compound; symmetry; case; functional; remark; result
Ti3Tc2Zn; P4/mmm; -; r2SCAN+rVV10; 29% if the elements aren't told apart; share of the equilibrium shape on its main form of face 23 %
Mg3Ga2Se6; R3; -; r2SCAN+rVV10; -; "shear modulus 17 GPa; Young's modulus 44 GPa"
ZrHf5N6; C2/m, monoclinic; Au in dilute solid solution; r²SCAN; -; "heat of solution of Au 3.68 eV; heat of solution of Au at saturation 3.70 eV; change of volume by one atom of Au 4.4 Å³"
Ga4Rb2O7; P-31m, trigonal; -; r²SCAN; -; bulk modulus 143 GPa
YTe2S; Cmcm, orthorhombic; -; r2SCAN+D4; -; formation energy -1.28 eV per atom
Ba8Zn7PdC8O24F16; P-6, hexagonal; -; r²SCAN; -; "density 5.05 g/cm³; energy above competing phases 20 meV/atom; cohesive energy 5.23 eV/atom"
Bi2BaO4; C2/m, monoclinic; point defect Vac_O⁰, O-rich conditions; r2SCAN+rVV10; -; formation energy 3.64 eV
spinel CdCr2O4; Fd-3m; -; r²SCAN; -; bulk modulus 186 GPa